According to harmonic transition-state theory on r²SCAN+rVV10//rev-vdW-DF2, the reaction cyclo[CH(O)CH2CH2CHCHCH2CH2CH]* → cod* + O* on Ru(0001) (cod: 1,5-cyclooctadiene) (remark: the same calculation in rev-vdW-DF2 missed its lab check on barriers) has a log10 of the forward rate constant in s⁻¹ (200 °C) of 4.1, a log10 of the forward rate constant in s⁻¹ (300 °C) of 5.7, a log10 of the forward rate constant in s⁻¹ (400 °C) of 6.9 and a log10 of the backward rate constant in s⁻¹ (300 °C, per site at unit coverages) of -4.8.
At the optB88-vdW//r²SCAN+rVV10 level, the reaction [C5H7O2]* + Mo(NMe2)4 → NMe2* + [C5H7O2]Mo(NMe2)3* (Mo(NMe2)4 = tetrakis(dimethylamido)molybdenum) at a full inhibitor layer of acetylacetone (enol) (bound by Hacac → C5H7O2* + ½ H2; 3.4 per nm²), less one molecule per cell, on clean TiN(100) (1.78 nm² cell) (remark: not checked against measurements; an unconfirmed saddle; other bonds change too) shows a transition-state energy (relative to the separated reactants) of 1.69 eV and an activation barrier (from the adsorbed state) of 2.52 eV.
According to harmonic transition-state theory on RPBE//rev-vdW-DF2, the reaction SiF* → F* + Si* on Si/Ti-terminated C54-TiSi2(131) (axes a < b < c) (remark: the saddle is mainly another motion than the bond's breaking) has a log10 of the forward rate constant in s⁻¹ (200 °C) of 11.1, a log10 of the forward rate constant in s⁻¹ (300 °C) of 11.4, a log10 of the forward rate constant in s⁻¹ (400 °C) of 11.5 and a log10 of the backward rate constant in s⁻¹ (300 °C, per site at unit coverages) of 3.5.
At the rev-vdW-DF2 level, cyclo[CCHCHCHCH](ads) on CoSi2(111), Si-terminated (remark: this method missed its lab check) shows a formation energy (against CH4(g) and H2(g)) of 5.64 eV.
At the r²SCAN level, an In atom (bonded to 5 O; 3.98 Å from the defect) at interstitial H (charge -1; as H on metal; nearest metals In at 1.8 Å, Zn at 2.3 Å, Zn at 2.7 Å, Zn at 2.9 Å and Zn at 3.0 Å) in a-In-Zn-O (cation ratio In:Zn = 1:1) (remark: such values missed their lab check, which had only other elements; a learned potential made the glass; usually not the lowest form at this charge; includes a lasting rearrangement of the glass) shows a quadrupole coupling C_Q of ¹¹⁵In of 202 MHz and a field-gradient asymmetry η of 0.75.
At the B3LYP-D4/C-PCM with 12 explicit outer waters level, aqueous [Zn(NO2)(H2O)4]⁺ (octahedral, singlet, ligand bound by 2 O; ligand, in any protonation state: nitrite) shows a mean bond length from Zn to the ligand's O of 2.272 Å, a mean bond length from Zn to water of 2.095 Å, a number of hydrogen bonds donated to the outer waters of 8 and a number of hydrogen bonds accepted from the outer waters of 3.
At the RPBE//r²SCAN+rVV10 level, the reaction O-HfCl3* + N2H4 → O-HfCl2(NHNH2)* + HCl (co-reactant's ligand exchange; following O-H* + HfCl4 → O-HfCl3* + HCl; the grafted Hf is bonded to one O and one OH of the surface) on low-cristobalite SiO2(101) with 4.9 single silanol groups per square nanometre (1.63 nm² cell) (remark: r2SCAN+rVV10 missed its lab check on barriers; the saddle may be that of another motion) shows an activation barrier (from the adsorbed state) of 1.13 eV, a transition-state energy (relative to the separated reactants) of 0.43 eV, a reverse barrier (from the adsorbed products) of 0.02 eV and an overall barrier (largest rise from any state to a later one, desorption included) of 1.13 eV.
According to r²SCAN+rVV10, the reaction OH* + aniline → NHPh* + H2O on (3 OH + 1 H2O) per 4 top Ga atoms on GaN(0001) (1.05 nm² cell) (remark: not checked against measurements; other bonds change too; the polar slab has an unscreened field; the slab has a lower form) has a reaction energy (from the separated reactants to the adsorbed products) of -0.29 eV, a reaction energy (from the separated reactants to the separated products) of 0.49 eV and a desorption energy of the gaseous product of 0.79 eV.
According to HSE06-D3(BJ)//r²SCAN+rVV10, the etch reaction LaF3(s) + CH3CN(g) → LaF3(CH3CN)(g) of periodic bulk crystal of LaF3 [P-3c1] (remark: only r2SCAN+rVV10 has a lab check's verdict) has an overall reaction energy per atom removed of 3.49 eV.
At the B2GP-PLYP-D3(BJ)//ωB97X-D3(BJ) level, the gas-phase dissociative electron attachment e⁻ + C2HF5 → CF3CHF⁻ + F (parent molecule: pentafluoroethane) (remark: not checked against measurements) shows a thermochemical threshold energy at 0 K of 3.53 eV.
According to r²SCAN, H_i in a-In-Ga-Zn-O (In:Ga:Zn = 1:1:2) (charge -1, as a hydroxyl whose O is bonded to Zn at 1.98 Å, In at 2.24 Å, In at 2.39 Å, with the next O 2.41 Å from H) (remark: a learned potential made the glass; this method's wavenumbers just missed their lab check) has a harmonic O-H stretch wavenumber of 3699 cm-1, a O-H bond length of 0.968 Å and a Bader charge of H of 0.55 e.
At the transition-state theory on optB88-vdW//r²SCAN+rVV10 (no better than guessing on published processes) level, the initial uptake of bis(ethylcyclopentadienyl)ruthenium after the inhibitor butanal (100 Pa; a layer with a one-molecule gap in each cell wherever it stays) on bare Ru(0001) versus amorphous TiO2 with 4.1 OH per nm² (precursor at 10 Pa) (remark: r2SCAN+rVV10 missed its lab check on sticking probabilities; first steps on ideal surfaces, not a film's selectivity; one patch of a glass that a learned potential made; the limits are for a further step that takes 1 s or no time; this approach missed its lab check on selectivity; uptake on Ru(0001) may be too high; uptake on TiO2 is rough) shows a lower limit of log10 of the uptake rate on Ru(0001) over that on TiO2 (150 °C) of 0.0 and a upper limit of log10 of the uptake rate on Ru(0001) over that on TiO2 (150 °C) of 11.5.
According to ωB97M-V//r²SCAN+rVV10, the reaction GaCl3(g) → GaCl2* + Cl* (dissociative adsorption) at two neighbouring rebonded atoms at a step's foot (bare Si and bare Si) on otherwise H-covered Si(001)-2×1 with rebonded SB steps (4.73 nm² cell) (remark: not checked against measurements) has a reaction energy (from the separated reactants to the product) of -3.44 eV.
According to ωB97M-V//ωB97X-D3(BJ), the gas-phase dissociative ionization e⁻ + TiF(NH3) → TiF⁺ + NH3 + 2 e⁻ (remark: not checked against measurements; a ground state's spin is unsure) has a thermochemical threshold energy at 0 K of 7.69 eV.
According to PBEsol on r²SCAN+rVV10 geometries, Ruddlesden-Popper Sr2ZrO4 ((001) film at +2% biaxial strain, space group P42/ncm, the ideal Ruddlesden-Popper cell's axes a ≤ b) (remark: this method missed its lab check) has an optical permittivity along a of 4.20, an optical permittivity along b of 4.20 and an optical permittivity along c of 4.14.
At the PW6B95-D3(BJ)//ωB97X-D3(BJ) level, the complex of AlHCl2 with Al(CH3)2Cl formed when AlCl3 and AlH(CH3)2 exchange ligands in the gas phase (singlet) (remark: not checked against measurements) shows an enthalpy at 298 K relative to the separated reactants of -161.5 kJ/mol.